Q: What does r²SCAN+rVV10 give for the reaction Si2H6(g) → Si2H5* + H* (dissociative adsorption) at the two atoms of one dimer (bare Si and bare Si) on clean Si(001)-2×1, calculated in a cell of four dimers (1.18 nm² cell)?
A: The zero-point vibrational energy (ZPVE) correction to the barrier height, measured from the adsorbed state is -0.03 eV, the difference in zero-point energy between the transition state and the separated reactants is 0.00 eV, the zero-point vibrational energy (ZPVE) correction to the adsorption energy of the reactant before it reacts is 0.03 eV and the zero-point vibrational contribution to the energy of reaction, with the separated reactants as the zero of energy and the product as the final state is 0.04 eV.

Task: estimate the PBE0-D3(BJ)//ωB97X-D3(BJ) result for gaseous Al(OH)3 (name: trihydroxoaluminium) (remark: not checked against measurements; the ion is at best metastable).
Answer: adiabatic electron affinity 0.13 eV and anion vertical detachment energy 1.02 eV

Q: What does ωB97X-D3(BJ) give for gaseous W(iPr)F5 (name: pentafluoro(isopropyl)tungsten)?
A: The charge on the W atom from Hirshfeld population analysis (HPA) is 0.91 e, the Hirshfeld charge on the isopropyl group is 0.02 e, the lowest Hirshfeld partial charge on any F atom is -0.19 e and the maximum Hirshfeld atomic charge q_max(F) is -0.18 e.

Task: estimate the HSE06 (relaxed in HSE06) + transition-state theory with r²SCAN prefactors result for interstitial H in amorphous In-Ga-Zn oxide (In:Ga:Zn = 1:3:2) (168-atom sample no. 7) (remark: a learned potential made the glass; the activation energy is too high, to judge by measurements).
Answer: activation energy for defect diffusion (charge +1, 100–400 °C) 1.07 eV and Arrhenius pre-exponential of the diffusivity as log10(D0 in cm²/s), q = +1, T = 100–400 °C -1.8

Q: What does transition-state theory on PBE0-D3(BJ) give for the gas-phase reaction CuCp + H2O → Cu(OH) + CpH (remark: not checked against measurements; the saddle lies below the separated products; the barrier from the reactants' complex may be much higher)?
A: The log10 of the pseudo-first-order rate coefficient (s⁻¹) at 200 °C under 100 Pa of the co-reactant is 0.5, the log10 of the pseudo-first-order rate coefficient (s⁻¹) at 300 °C under 100 Pa of the co-reactant is 1.7 and the log10 of the pseudo-first-order rate coefficient (s⁻¹) at 400 °C under 100 Pa of the co-reactant is 2.6.

Task: estimate the HSE06 + Boltzmann transport with a constant relaxation time result for CoPdP [P4/nmm] (r2SCAN-optimized geometry) (remark: the same calculation in r2SCAN missed its lab check on Hall coefficients for a constant mean free path; the mean Hall coefficient's sign depends on the scattering that is assumed).
Answer: ordinary low-field Hall coefficient RH for B ∥ a at 295 K (negative for electrons) 5.37 ×10⁻¹⁰ m³/C, ordinary Hall coefficient R0 in the low-field limit (T = 295 K, H ∥ c, negative for electrons) -4.95 ×10⁻¹⁰ m³/C and 295 K ordinary Hall coeff. (low field, avg. over directions, − for electrons, + for holes) 1.93 ×10⁻¹⁰ m³/C

Q: What does ωB97M-V//ωB97X-D3(BJ) give for the gas-phase dissociation CoCp(CO)(N2) → CoCp(N2) + CO (remark: not checked against measurements; a ground state's spin is unsure)?
A: The bond dissociation energy at 0 K is 0.94 eV.

Q: What does r²SCAN + T-matrix and Boltzmann transport give for a Li substitutional on Al in α-aluminium oxide (defect charge -2, conc. 1E20 cm-3, w/o free-carrier scattering, directional avg.) (remark: this method missed its lab check on dopants that give free carriers; the defect's scattering is probably a little low)?
A: The kL (T = 300 K, boundary scattering length 20 nm) is 11.8 W m⁻¹ K⁻¹, the kL (T = 300 K, boundary scattering length 100 nm) is 19.7 W m⁻¹ K⁻¹ and the kL (T = 300 K, boundary scattering length 1000 nm) is 29.5 W m⁻¹ K⁻¹.

Task: estimate the HSE06 on r²SCAN geometries result for an O atom (bonded to 2 In and 2 Zn; 2.62 Å from the defect) at interstitial H (charge +1; as a hydroxyl; nearest metals In at 2.6 Å, Zn at 2.7 Å, In at 2.7 Å, Ga at 2.7 Å and In at 2.8 Å) in a-In–Ga–Zn–O with cation ratio In:Ga:Zn = 3:1:1 (remark: such values missed their lab check; a learned potential made the glass; the sign means little, as η is near 1).
Answer: electric quadrupole coupling constant C_Q of the O-17 nucleus 3.13 MHz

Q: What does r²SCAN+rVV10 give for the reaction Ru(tmm)(CO)3 → Ru(tmm)(CO)2* + CO (Ru(tmm)(CO)3 = tricarbonyl(trimethylenemethane)ruthenium) on amorphous HfO2 surface bearing 6.7 OH groups per nm² (1.19 nm² surface unit cell) (remark: one patch of a glass that a learned potential made)?
A: The interatomic distance across the newly formed Ru–O bond in the relaxed product is 2.25 angstrom.

Task: estimate the r²SCAN-D4/SMD//B3LYP-D4 result for the aqueous cleavage of the In-N bond of [In(OH)3-NH2]⁻ (a cluster model of InN in an alkali) by H2O2 (keeping its O-O bond) (3 additional explicit H₂O, etchant at 1 mol L⁻¹, path starting with binding of the new group at the metal center) (remark: this method missed its lab check; includes the metal's uptake of water; the metal may hold too few waters).
Answer: free energy of the pre-reaction complex with respect to the isolated reactants at 25 °C -79.7 kJ mol⁻¹, Gibbs free energy of the first transition state (In-O bond formation and 2 H transfers) relative to the separated reactants at 25 °C -69.2 kJ mol⁻¹, ΔG of the intermediate vs. separated reactants (bond intact, new ligand other than H2O on the metal, 25 °C) -80.3 kJ mol⁻¹, ΔG of TS2 vs. separated reactants (In–N cleavage, 25 °C) -44.1 kJ mol⁻¹ and product-complex free energy at 25 °C, referenced to the free reactants -53.8 kJ mol⁻¹

Q: What does ωB97M-V//PBE0-D3(BJ) give for the gas-phase reaction CH3CH(OH)CH2NCH2 → CH3C(CH2)OH + CH2NH (remark: not checked against measurements)?
A: The enthalpy of reaction at 298 K is 62.7 kJ mol⁻¹.

Task: estimate the r²SCAN result for one extra H2O molecule (intact or dissociated into two OH groups) in amorphous In-Ga-Zn-O (In:Ga:Zn = 10:1:1) (at a site beside a void where it rests at charge 0 as two hydroxyls, with O bonded to In at 2.18 Å, In at 2.29 Å, In at 2.45 Å, and O bonded to Zn at 2.07 Å, In at 2.29 Å, In at 2.44 Å, Fermi level at the conduction band minimum, against water vapour) (remark: a learned potential made the glass; not checked against measurements, and a related check on crystals missed; without dispersion; one site in one model; includes a lasting rearrangement of the glass).
Answer: formation energy of the defect in the 0 charge state -1.52 eV

Task: estimate the LAK on r²SCAN geometries result for an In atom (neighbours O at 2.06, 2.06, 2.07 and 2.07 Å; nearest metal Ga at 3.18 Å; 4.78 Å from the defect) at an O vacancy (charge +1; the missing O was bonded to 1 In, 1 Ga and 1 Zn; nearest metals Ga at 1.9 Å, Zn at 2.3 Å, In at 2.6 Å, Zn at 3.0 Å and In at 3.5 Å) in a-In–Ga–Zn–O with cation ratio In:Ga:Zn = 4:2:3 (remark: a learned potential made the glass; it may ionize in a larger cell; this form is never the stable one in HSE06).
Answer: spin-up minus spin-down s-electron count in the atomic PAW sphere 0.004 electrons, on-site p spin magnetisation within the PAW radius 0.001 electrons and d-projected spin population within the atomic PAW sphere 0.000 electrons

Q: What does r²SCAN give for an O atom (bonded to 2 In and 1 Ga; 2.96 Å from the defect) at an O vacancy holding one H (charge -1; as H on metal; the missing O was bonded to 1 In, 2 Ga and 1 Zn; nearest metals Ga at 1.8 Å, In at 2.0 Å, In at 2.2 Å, Zn at 2.5 Å and In at 3.2 Å) in amorphous In-Ga-Zn oxide (In:Ga:Zn = 1:2:1) (remark: such values missed their lab check; a learned potential made the glass; the structure isn't a minimum in HSE06; metals trap two of the electrons, and in HSE06 such forms are almost never as stable as charge +1)?
A: The electric quadrupole coupling constant C_Q of the O-17 nucleus is 3.66 MHz and the asymmetry ηQ of the quadrupole coupling tensor is 0.65.

Task: estimate the CCSD(T)//PBE0-D3(BJ) result for the gas-phase reaction TaF5(py) → TaF5 + pyridine (py: pyridine) (remark: not checked against measurements).
Answer: bond dissociation enthalpy (BDE) at 298 K 144.6 kJ mol⁻¹